Compound	Symmetry	Case	Functional	Remark	Result	experimental value
Al6NP3Sb2	P3m1	-	PBE	-	formation energy -0.31 eV/atom	-
WS₂	-	free-standing 2D crystal	HSE06@PBE	-	calculated smallest direct gap 2.323 eV	-
AgPdPtCo	Pmmm, No. 47	-	PBE	-	volume 15.1 Å³/atom	-
Sc₂BiLaO₆	I4̄2m, No. 121	-	SevenNet-l3i5 (machine-learned potential)	without LO-TO splitting	highest zone-center phonon frequency 696 cm-1	-
ZrCe₂O₆	P3̄m1, No. 164	+0.8% biaxial strain in the (0001) plane	CHGNet 0.3.0+D3(BJ) (machine-learned potential)	-	volume 12.7 Å³/atom	-
WMo	Cmme	at 6 GPa	PBEsol	-	lowest optical phonon at the zone centre (negative if imaginary) 107.6 cm⁻¹	-
alpha-Al₂O₃	R3̄c, No. 167	-	PBE+D3(BJ)	doubtful: it includes the strain energy of another functional's geometry	energy relative to the C2/m structure -34.85 meV/atom	-
Mo₃NbTi₂	Cmmm, No. 65	-1.2% biaxial strain in the (001) plane	PBEsol	-	density of states within about 0.2 eV of the Fermi level 1.115 states/eV per atom; energy relative to the unstrained cell 4.400 meV/atom; mean in-plane stress, positive in tension -3.436 GPa	-
ReNbS₄	-	free-standing 2D crystal	r2SCAN+SOC	-	ionization energy 5.88 eV	-
cubic PbTiO3	Pm-3m	-	r2SCAN	-	density 8.230 g/cm³; mean distance to the nearest neighbour 2.133 Å; lattice constant a 3.940 Å; mean distance from the Ti site to its 6 nearest neighbours 1.970 Å	a = 3.96 Å (cubic perovskite); PbTiO3 (P4mm): density 7.9 g/cm³ (single crystal)
Ge₂HfSiN₄O₂	P1, No. 1	+2% uniaxial strain along [010]	PBE	-	volume 15.2 Å³/atom	-
cubic AlP	-	+3.6% uniaxial strain along [110]	PET-OMat-S+D3(BJ) (machine-learned potential)	-	volume 20.6 Å³/atom	-